First-principles data

Compound  Space group  Theory  Remark  Result
Ba20Er9NbO36  P-3  DFT (r2SCAN)  4f moments left out  net moment 0.00 μB/atom
(211) PbY3 surface  #221  DFT (r2SCAN)  -  surface energy 1.00 J/m2
CdAsO2F  P4/nmm  DFT (r2SCAN)  -  energy of formation -1.45 eV/atom
AlPtSc  #62  DFT-PBE  -  energy of formation -1.14 eV/atom
HfMgLi2S4  #119  hybrid DFT (HSE06)  -  theoretical band gap 1.76 eV
Hf2GeO6  I41/a  hybrid DFT (HSE06)  -  volume 10.6 Å³/atom
Be2Ni4Ta3Si2  #71  DFT-PBE  -  volume 12.5 Å³/atom
NaKSb2O6  #121  hybrid DFT (HSE06)  -  theoretical least direct gap 1.85 eV